DFT results

With r2SCAN, we obtain for BaPt₂In (P6₃/mmc) a Vzz(Ba) of -15.6 ×10²¹ V/m², a quadrupole asymmetry parameter for barium of 0.00, a magnitude of CQ(Ba) of 89.0 MHz, a position of the highest-frequency peak in the barium NQR spectrum of 44.5 MHz, a Vzz(In) of 21.7 ×10²¹ V/m² and a quadrupole asymmetry parameter for indium of 0.00.
Calculations on dittmarite-type KMnPO₄·H₂O with r²SCAN+U yield a pressure derivative of the band gap of 54.3 meV/GPa, a calculated band gap volume deformation potential of -2.71 eV, a calculated derivative of the smallest direct gap with respect to ln V of -2.76 eV, a volume dependence of the magnetic moment, ∂ln m/∂ln V of 0.03 and a bulk modulus B of 50.0 GPa.